DFT results

Q: What does PW91 give for LaYCo4Au4As4 (space group No. 6) (+2% uniaxial strain along [100])?
A: The electronic density of states near the Fermi level (within about 0.4 eV) is 0.745 states/eV per atom, the near-EF spin polarization is -26.06 % and the maximum local spin moment is 0.726 μB.